rutile-structured TiO₂ with Ti-site co-substitution of 1 Be and 1 W per 16-f.u. supercell, most favorable arrangement found, P1 symmetry, no external stress / r2SCAN+rVV10 (remark: not checked against measurements; the rutile cell is partly reconstructed; the rutile cell can't hold a distortion that may lower it) / maximum displacement d_max of O from its ideal site 0.28 angstrom